Computed values

According to RPBE on rescaled r2SCAN geometries, I trapped at a vacancy of Ta in TaC (Fm-3m) (I next to 6 C, including the vacancy's formation, I taken from I2 gas, removed Ta referred to the pure element) (remark: not checked against measurements) has an E_sol (no ZPE) of 10.04 eV and a dissolution energy with r2SCAN zero-point correction of 10.07 eV. At the r²SCAN level, Cd on N's site in Ta4N5 (I4/m) (the lowest of the inequivalent sites) (remark: not checked against measurements) shows an E_sol(Cd) vs. bulk Cd and N2 of 5.75 eV. At the r2SCAN on r2SCAN+rVV10 geometries level, one Ar atom in Ga2O3 glass (at one cell's lowest site, centred 2.38 Å from the nearest atom of the undisturbed glass, closest contact Ar to O 2.64 Å) (remark: not checked against measurements; a learned potential made the glass) shows a gas insertion energy E_ins (w.r.t. the free gas, negative for binding) of 1.05 eV. According to RPBE on r2SCAN geometries, interstitial Hf in amorphous Hf41Si11N48 (relaxed from the largest voids, mean over sites) (remark: not checked against measurements; a learned potential made the glass) has a solution energy referenced to bulk Hf of 0.37 eV. According to r²SCAN, interstitial P in amorphous NbN (relaxed from the largest voids, mean over sites) (remark: not checked against measurements; a learned potential made the glass; the glass settled further at some sites) has a solution energy referenced to bulk P of 0.76 eV. According to RPBE on r2SCAN geometries, a substitutional Cr impurity at the Al site in vanadium aluminum carbide (V2AlC) (No. 194) (remark: not checked against measurements) has a Cr impurity formation energy, referenced to bulk Cr and bulk Al of 1.38 eV. According to PBEsol on rescaled r2SCAN geometries, a Cl interstitial in diniobium nitride (Nb2N) (No. 162) (most stable site, Cl taken from HCl with release of H2) (remark: not checked against measurements; the lowest interstitial has a host atom off its site, which may take a high barrier to reach; in the undisturbed crystal it would dissolve less, bind to vacancies more strongly and perhaps move faster) has an E_sol (no ZPE) of 4.34 eV and a dissolution energy with r2SCAN zero-point correction of 4.35 eV. According to r²SCAN, the V_Co–S complex in cobalt monosilicide (CoSi) (No. 198) (S next to 3 Co and 5 Si, including the vacancy's formation, S taken from S2 gas, removed Co referred to the pure element) (remark: not checked against measurements) has an E_sol (no ZPE) of 4.50 eV and a dissolution energy including zero-point vibrational energy of 4.53 eV.